DFT results

crystal & space group & system & method & result \\
\hline
FeLu8O32Y7 & #8 & (20-3) surface & r2SCAN meta-GGA & E_surf 1.12 J/m² \\
B16CaCo7O32 & #5 & - & r2SCAN+U & volume 8.1 Å³/atom \\
Ta4Tc & #87 & - & r2SCAN meta-GGA & magnetic moment per atom 0.00 μB per atom \\
InO6ReSr2 & #14 & (100) surface & r2SCAN meta-GGA & E_surf 0.64 J/m² \\
BrO4TbW & #2 & - & r2SCAN meta-GGA & ΔHf -2.75 eV per atom \\
N2O5Zr4 & #108 & - & derived from HSE06, and from the study of self-trapping (r2SCAN+rVV10, with the carrier's self-interaction removed), with any spin-orbit correction & theoretical conduction band minimum relative to the small hole polaron level, with any spin-orbit correction to Eg 2.95 eV \\
Na16Rb8Sb7Se32Ta & #121 & - & HSEsol & theoretical bandgap 2.59 eV \\
SbAs3Se6 & P-1 & - & r2SCAN+rVV10 & rigidity modulus 13 GPa; E-modulus 33 GPa \\
Mg2O3Zn & #164 & - & r2SCAN+rVV10 & mass per unit volume 4.79 g/cm^3; formation energy ΔEcp relative to the most competing phases 26 meV/atom; cohesive energy 4.86 eV per atom \\
La2ZnFeO6 & C2/m & - & r2SCAN meta-GGA & magnetic moment per atom 0.00 μB per atom \\
Bi2CuFeO6 & #146 & - & r2SCAN+U & volume 12.1 Å³/atom \\
Ge3Y & #63 & - & r2SCAN meta-GGA & rigidity modulus 58 GPa; E-modulus 140 GPa \\
Zr3Ge & P42/n & (100) surface & r2SCAN+rVV10 & E_surf 2.08 J/m² \\
layered perovskite MoO4Sr2 & - & (001) surface & r2SCAN meta-GGA & E_surf 0.86 J/m² \\
Ta11WSi24 & C2 & (20-1) surface & r2SCAN meta-GGA & E_surf 2.24 J/m² \\
CuSb3Zr2 & #115 & (001) surface, slab: large & r2SCAN meta-GGA & H adsorption energy (r2SCAN) -0.28 eV \\
OZr16 & #164 & no spin & r2SCAN meta-GGA & mass per unit volume 6.47 g/cm^3; cohesive energy 5.85 eV per atom; N(EF) 0.736 per eV per atom \\
InO6Y3 & #1 & - & r2SCAN meta-GGA & rigidity modulus 61 GPa; E-modulus 162 GPa \\
SrY2O4 & Pnma & - & r2SCAN for the defects, against the other code's G0W0 band edges & p-type pinning level above the G0W0 valence band edge 1.30 eV; n-type doping limit below the G0W0 CBM 0.57 eV \\
Bi2Ca3Ge3O12 & #230 & - & r2SCANh & ΔHf -2.19 eV per atom \\
SnNbO4 & C2/c & - & HSE06 hybrid DFT & theoretical bandgap 2.59 eV \\
Ba4ZrTi3O12 & I4mm & - & HSE06 hybrid DFT & magnetic moment per atom 0.00 μB per atom \\
AgTaWO6 & R3 & - & r2SCAN+rVV10 & volume 12.7 Å³/atom \\
Cd2BeTe3 & Cmc21 & (310) surface & r2SCAN+rVV10 & E_surf 0.38 J/m² \\